DFT results

Compound & Symmetry & System & Theory & Result \\
\hline
NiIn$_{2}$ & I4/mcm & - & SG4 & electronic DOS in a window of about ±0.4 eV centered on the Fermi energy 0.495 states/eV per atom \\
TaVAl & Imma & - & LDA & electronic DOS in a window of about ±0.4 eV centered on the Fermi energy 0.845 states/eV per atom \\
Zr3Ti3MnCo2Pd3 & Cmm2 & - & LDA & electronic DOS in a window of about ±0.4 eV centered on the Fermi energy 0.916 states/eV per atom \\
Mg2Hg4TeSSe4 & C2/m & - & HSE06 & electronic DOS in a window of about ±0.4 eV centered on the Fermi energy 0.243 states/eV per atom \\
AlB2-type HfB$_{2}$ & - & - & PBEsol & electronic DOS in a window of about ±0.4 eV centered on the Fermi energy 0.095 states/eV per atom; direction-averaged Drude plasma frequency 4.671 eV; Drude ħω_p (ab-plane component) 4.752 eV; unscreened plasma frequency along c 4.504 eV; directionally averaged resistivity–mean free path product 22.10 10⁻¹⁶ Ω m²; basal-plane ρλ 21.30 10⁻¹⁶ Ω m² \\
Rh$_{6}$ZnAgGa$_{4}$ & I4/mmm & - & r2SCAN+SOC & electronic DOS in a window of about ±0.4 eV centered on the Fermi energy 0.326 states/eV per atom; formation energy referenced to the P4/mmm phases of Rh$_{3}$ZnGa$_{2}$ and Rh$_{3}$AgGa$_{2}$ 18.84 meV/atom \\
Co$_{4}$Hf$_{3}$V & Im-3m & - & r2SCAN-L & electronic DOS in a window of about ±0.4 eV centered on the Fermi energy 0.604 states/eV per atom; spin polarisation in the vicinity of the Fermi level 72.10 %; largest local magnetic moment (spin contribution) 1.653 Bohr magnetons; formation energy referenced to the Pm-3m phases of CoV and CoHf 30.12 meV/atom \\
Y$_{2}$SbSe & C2/m & - & AM05 & electronic DOS in a window of about ±0.4 eV centered on the Fermi energy 0.396 states/eV per atom \\
Sr$_{2}$Ca$_{2}$Ru$_{4}$SiGe$_{3}$ & I4mm & +2.4% biaxial strain parallel to (001), zero out-of-plane strain & MS-B86bl & electronic DOS in a window of about ±0.4 eV centered on the Fermi energy 0.376 states/eV per atom \\
CdPbGeO$_{4}$ & Pmc2$_{1}$ & - & LAK & electronic DOS in a window of about ±0.4 eV centered on the Fermi energy 0.099 states/eV per atom \\
TaNbRu & Fmm2 & - & PBEsol & electronic DOS in a window of about ±0.4 eV centered on the Fermi energy 0.852 states/eV per atom; frequency of the highest optical mode at Γ in the computed cell 246.6 cm⁻¹; formation energy referenced to the I4/mmm phases of Ta$_{2}$Ru and Nb$_{2}$Ru -2.715 meV/atom \\
Sn3HgPb2S6 & P-31m & - & PBEsol & electronic DOS in a window of about ±0.4 eV centered on the Fermi energy 0.262 states/eV per atom; frequency of the highest optical mode at Γ in the computed cell 217.6 cm⁻¹ \\